DFT results

With MACE-MPA-0+D3(BJ) (machine-learned potential), we obtain for ordered Al0.5InGa0.5O3 (#146) a lowest optical phonon at the zone centre (negative if imaginary) of 137.7 cm⁻¹.
Calculations on Hf3Zr3CN5 (#10) with PET-MAD-S 1.6 (machine-learned potential) yield a lowest optical phonon at the zone centre (negative if imaginary) of 104.7 cm⁻¹.
With PBE+D3(BJ), we obtain for LaOBiS2 (P4/nmm) (+1.5% uniaxial strain along [110]) a lowest optical phonon at the zone centre (negative if imaginary) of -72.07 cm⁻¹.
Calculations on the zinc tin sulfide Zn4SnS6 (#9) with MACE-MPA-0 (machine-learned potential) yield a lowest optical phonon at the zone centre (negative if imaginary) of 36.80 cm⁻¹.
Calculations on the platinum cobalt silicide PtCo5Si3 (#38) with PET-OMat-S (machine-learned potential) yield a lowest optical phonon at the zone centre (negative if imaginary) of 75.37 cm⁻¹.
Calculations on cubic SrTiO3 (Pm-3m) with GGA-PBEsol yield a lowest optical phonon at the zone centre (negative if imaginary) of -76.78 cm⁻¹ and a mean electronic relative permittivity of 6.321. As measured, it has an electronic permittivity of 5.2 (perovskite).
Calculations on the cobalt nickel silicide CoNi4Si10 (#166) with SevenNet-0 (machine-learned potential) yield a lowest optical phonon at the zone centre (negative if imaginary) of 36.21 cm⁻¹.
Calculations on Si3C (#115) with GGA-PBEsol yield a lowest optical phonon at the zone centre (negative if imaginary) of 173.7 cm⁻¹.
With GGA-PBE, we obtain for ordered Cs0.5K0.5F (#123) (on the lattice of CsRbF2) a lowest optical phonon at the zone centre (negative if imaginary) of -60.29 cm⁻¹ and a mean electronic relative permittivity of 2.085.
Calculations on TiSiC2 (#115) with r2SCAN+rVV10 yield a lowest optical phonon at the zone centre (negative if imaginary) of 277.8 cm⁻¹.
With r2SCAN+D3(BJ), we obtain for monoclinic InSe (C2/m) a lowest optical phonon at the zone centre (negative if imaginary) of 62.21 cm⁻¹.
Calculations on Mg6SeSTe4 (C222) with PET-MAD-S 1.6+D3(BJ) (machine-learned potential) yield a lowest optical phonon at the zone centre (negative if imaginary) of 52.09 cm⁻¹.
With GGA-PBEsol, we obtain for the magnesium zinc oxide Mg2ZnO3 (#12) a lowest optical phonon at the zone centre (negative if imaginary) of 134.9 cm⁻¹, a mean electronic relative permittivity of 3.780 and a long-wavelength refractive index (mean over directions) of 1.944.
With r2SCAN+D3(BJ), we obtain for ordered In0.5Ga0.5Se (#160) (+4.5% uniaxial strain along [1-100]) a lowest optical phonon at the zone centre (negative if imaginary) of 51.16 cm⁻¹.
Calculations on the barium silver selenide BaAg2Se2 (#139) (+1% biaxial strain in the (001) plane) with SevenNet-0 (machine-learned potential) yield a lowest optical phonon at the zone centre (negative if imaginary) of 40.58 cm⁻¹.
With MACE-MPA-0 (machine-learned potential), we obtain for Hf2SiN4 (#9) a lowest optical phonon at the zone centre (negative if imaginary) of 71.33 cm⁻¹.